We ran transition-state theory on optB88-vdW//r²SCAN+rVV10 on the reaction [C5H7O2]* + MoO2Cl2 → Cl* + [C5H7O2]MoO2Cl* at a full inhibitor layer of acetylacetone (enol) (bound by Hacac + OH* → C5H7O2* + H2O; 3.6 per nm²) on amorphous Al2O3 surface bearing 7.2 OH groups per nm² (in-plane cell area 1.11 nm², pressure of the gas 10 Pa) (remark: not checked against measurements; a product has no bond to the surface, and might desorb; from a constrained structure, not a true saddle; one patch of a glass that a learned potential made; the product can fall back, so it assumes a further step that takes 1 s; the slab has a lower form; with estimated vibrations) and found that its log10 of the net rate per site in s⁻¹ at 250 °C, ignoring competing reactions is -7.7, its log10 of the net rate per site in s⁻¹ at 400 °C, ignoring competing reactions is -6.1 and its log10 of the net rate per site in s⁻¹ at 550 °C, ignoring competing reactions is -5.8.